crystal & symmetry & case & method & result \\
\hline
In$_4$P$_3$As & Pmm2, No. 25 & S$_{As}$, sublattice concentration 1/4 & HSE06 & calculated width of the largest electronic gap close to E$_F$ 0.979 eV; calculated gap between the highest occupied and lowest unoccupied levels 0.000 eV \\
Fe-Co-Al compound FeCo$_6$Al$_5$ & C2/m, No. 12 & Hg$_{Al}$ (site 3 of 3), sublattice concentration 1/15 & PBEsol & DOS within ~0.4 eV of E$_F$ 0.542 states/eV per atom; degree of spin polarisation around E$_F$ 8.97 %; total magnetization of the cell 15.42 μB; highest spin moment of any atom 2.738 μB \\
Au-Cu compound AuCu$_5$ & P$\bar{6}$2m, No. 189 & - & PBEsol & formation energy per atom 0.00 eV/atom \\
titanium vanadium oxide TiVO$_4$ & P$\bar{1}$, No. 2 & N$_{O}$ (site 3 of 4), sublattice concentration 1/24 & PBEsol+DMFT & largest persistent d-electron local moment in the paramagnet 0.992 μB; largest instantaneous d-shell magnetic moment 1.602 μB \\